Computed values

1. α-cristobalite SiO2(101) with 4.9 single silanols per nm², Cl atom (in AlCl3; bonded to Al; one of 6 alike) of reacted Al2Cl6 (split into 2 × AlCl3 (on O)), coverage 0.61 per nm²: HSE06 ΔSCF on r2SCAN+rVV10 geometries (remark: its lab check passed, but had no case like this; other products may be lower) core-level Cl 2p3/2 binding energy (from the vacuum level of the adsorbate-free surface, calibrated to one measured line) 204.76 eV
2. OH-terminated m-HfO2(001) (7.6 bridging OH nm⁻²), Cl atom (bonded to Hf of the surface; accepting an H bond from O) of reacted SiMe3Cl (split into C3H9Si (on O) and Cl (on Hf)), adsorption density 0.95 nm⁻²: r2SCAN ΔSCF on r2SCAN+rVV10 geometries (remark: its lab check passed, but had no case like this; other products may be lower) core-level Cl 2p3/2 binding energy (from the vacuum level of the adsorbate-free surface, calibrated to one measured line) 202.82 eV
3. Si(100)-(2×1):Cl with Cl–Si–Si–Cl dimers, Cl atom (bonded to Si of the surface; Cl-surface Si 2.07 Å) of reacted Cl2 (split into 2 × Cl (on Si)), adsorption density 0.85 nm⁻²: r2SCAN ΔSCF on r2SCAN+rVV10 geometries (remark: other products may be lower) core-level Cl 2p3/2 binding energy (from the vacuum level of the adsorbate-free surface, calibrated to one measured line) 204.94 eV
4. bare Ru(0001), Cl atom (bonded to 3 Ru of the surface) of the adsorbed product of the step MoOCl4 → MoOCl3* + Cl*, coverage 0.99 per nm²: r2SCAN ΔSCF on r2SCAN+rVV10 geometries (remark: its lab check passed, but had no case like this; the product may have lower forms) core-level Cl 2p3/2 binding energy (from the Fermi level, calibrated to one measured line) 198.81 eV
5. Mo(110) with one threefold-site O atom per two top-layer Mo atoms (2×1 periodicity), Cl atom (bonded to 3 Mo of the surface) of reacted HfCl4 (split into Cl3Hf (on Mo and O) and Cl (on Mo)), adsorption density 0.89 nm⁻²: r2SCAN ΔSCF on r2SCAN+rVV10 geometries (remark: its lab check passed, but had no case like this; other products may be lower) core-level Cl 2p3/2 binding energy (from the Fermi level, calibrated to one measured line) 198.85 eV
6. bare, unpassivated amorphous Al2O3, Cl atom (bonded to Al of the surface) of reacted AlMe2Cl (split into C2H6Al (on Al and O) and Cl (on Al)), adsorption density 0.90 nm⁻²: r2SCAN ΔSCF on r2SCAN+rVV10 geometries (remark: its lab check passed, but had no case like this; one small patch, and a learned potential made the glass; other products may be lower) core-level Cl 2p3/2 binding energy (from the vacuum level of the adsorbate-free surface, calibrated to one measured line) 204.33 eV